Task: estimate the r2SCAN+rVV10 result for BaSr2I6 (C2/m).
Answer: electron effective mass parallel to the layers 0.65 m0, electron effective mass mn* (density of states) 0.86 m0, electron effective density of states (Nc) at 300 K 2e+19 cm⁻³, spacing of the two lowest CBs 0.42 eV, hole mass 0.99 m0 and intralayer hole effective mass 1.6 m0

Task: estimate the r²SCAN result for tetragonal SrGa5 (I4/mmm, #139).
Answer: ρλ along the worst axis 126 ×10⁻¹⁶ Ω m²

Task: estimate the r²SCAN result for cubic GdP (Fm-3m, #225).
Answer: reflectivity at 450 nm 35 %, reflectivity at 550 nm 34 %, reflectivity at 633 nm 37 % and reflectivity at 650 nm 37 %

Task: estimate the r2SCAN+rVV10 result for C8H7NO4S (P-1).
Answer: nearest-neighbour bond length d(H–O) 1.01 Å, nearest-neighbour bond length d(C–H) 1.08 Å, nearest-neighbour bond length d(C–O) 1.23 Å, nearest-neighbour bond length d(O–N) 1.23 Å, minimum C–C interatomic distance 1.37 Å and nearest-neighbour bond length d(C–S) 1.74 Å

Q: What does HSE give for monoclinic ordered CuGaTe1.5S0.5 (C2, #5)?
A: The computed Eg is 1.5 eV.

Q: What does r²SCAN give for monoclinic Au8In2Al (C2/m, #12)?
A: The mean imaginary part of the interband dielectric function from 800 to 2500 nm is 56.

Q: What does r2SCAN+U give for Zn2CoF6 (R3)?
A: The effective mass of electrons is 0.51 m0.

Q: What does r²SCAN give for tetragonal Mn5GeB2 (I4/mcm, #140)?
A: The PDOS(EF) of manganese 3d orbitals per eV per atom of Mn is 0.76, the PDOS(EF) of germanium 4s orbitals per eV per atom of Ge is 0.019, the PDOS(EF) of germanium 4p orbitals per eV per atom of Ge is 0.23 and the PDOS(EF) of boron 2p orbitals per eV per atom of B is 0.11.

Task: estimate the r²SCAN result for tetragonal YCuS2 (P-42_1m, #113).
Answer: average net Bader charge per Y atom 2.03 e, average net Bader charge per Cu atom 0.48 e and average net Bader charge per S atom -1.26 e

Task: estimate the r2SCAN+rVV10 shifted to the HSE06 gap result for HgPuBr6 (C2/m).
Answer: static refractive index n(0) 2.21, ε_inf 4.88, real part of the complex refractive index at 589 nm 2.43, birefringence in the long-wavelength limit 0.148, birefringence Δn at 589 nm 0.252 and direct absorption edge (α = 1 μm⁻¹) 1.78 eV

Task: estimate the r²SCAN result for orthorhombic MgAgAu (Cmcm, #63).
Answer: avg. Bader vol. (Mg) 5.8 Å3, avg. Bader vol. (Ag) 19.5 Å3 and avg. Bader vol. (Au) 26.6 Å3

Task: estimate the r²SCAN result for orthorhombic Ni5Ir3 (Cmmm, #65).
Answer: asymptotic Curie temperature 153 K

Q: What does r²SCAN give for monoclinic Ba(IO3)2 (C2/c, #15)?
A: The hole effective mass along the c axis is 1.1 m0, the effective mass of holes normal to the (100) plane is 7.8 m0 and the hole effective mass along b is 8.1 m0.

Q: What does r2SCAN+U give for Cs2AgCeBr6 (Fm-3m)?
A: The occupation n_5p per Cs atom is 6.0, the barycentre of the filled part of the Cs 5p band referenced to the valence band edge Ev is -8.13 eV, the occupation n_4d per Ag atom is 9.9, the barycentre of the filled part of the Ag 4d band referenced to the valence band edge Ev is -2.59 eV, the occupation n_5d per Ce atom is 1.7 and the occupation n_4f per Ce atom is 1.2.

Q: What does HSE give for BaAg2NpBr8 (P-1)?
A: The computed min. direct gap is 1.98 eV.

Q: What does r²SCAN give for rhombohedral ZrNb(PO4)3 (R3c, #161)?
A: The second-order elastic constant C11 is 211 GPa, the second-order elastic constant C12 is 108 GPa, the second-order elastic constant C13 is 83.3 GPa, the second-order elastic constant C33 is 74.0 GPa, the second-order elastic constant C44 is 53.9 GPa and the second-order elastic constant C14 is -14.3 GPa.

Task: estimate the r²SCAN result for Mg3Ag4Zn2In2 (P-3m1).
Answer: Zn-site Vzz -1.46 ×10²¹ V/m², η of the EFG at Zn 0.00, absolute value of the nuclear quadrupole coupling constant of zinc 4.32 MHz, highest pure quadrupole resonance frequency of zinc 1.30 MHz, In-site Vzz -2.50 ×10²¹ V/m² and η of the EFG at In 0.00

Task: estimate the r2SCAN+rVV10 result for monoclinic LiInTeS (Cc, #9).
Answer: absolute value of the nuclear quadrupole coupling constant of sulfur 16.2 MHz and highest pure quadrupole resonance frequency of sulfur 9.07 MHz

Q: What does r²SCAN give for orthorhombic MgAgAl (Imma, #74)?
A: The real permittivity ε′ at 633 nm is -19 and the absorptive part ε2 of the complex permittivity for 633 nm light is 31.

Task: estimate the r²SCAN result for tetragonal Fe5Rh (P4/mmm, #123).
Answer: volume-normalised absorption cross-section of a small spherical particle in water over 400–700 nm 12 μm²/μm³ and volume-normalised absorption cross-section of a small spherical particle in water over 700–1350 nm 5.6 μm²/μm³

Q: What does r²SCAN give for tetragonal PtPb2 (I4/mcm, #140)?
A: The bare conduction-electron plasma energy Ep is 5.34 eV, the minimum unscreened plasma energy over polarizations is 4.35 eV, the energy of the lowest-lying plasmon is 12.01 eV, the plasmonic figure of merit −ε′/ε″ at 633 nm is 0.43, the opaque-surface solar absorptance α_sol is 32 % and the visible light transmittance of a 10 nm film is 18 %.

Task: estimate the r²SCAN result for cubic Ba3SrAu (Pm-3m, #221).
Answer: nearest-neighbour bond length d(Ba–Au) 3.26 Å and nearest-neighbour bond length d(Ba–Sr) 4.61 Å

Task: estimate the r²SCAN result for monoclinic Sr2SnF8 (C2/m, #12).
Answer: band gap Eg neglecting spin-orbit coupling (r2SCAN) 5.47 eV

Task: estimate the r²SCAN result for orthorhombic KCeF5 (Immm, #71).
Answer: avg. Bader vol. (K) 21.1 Å3, avg. Bader vol. (Ce) 16.0 Å3 and avg. Bader vol. (F) 18.6 Å3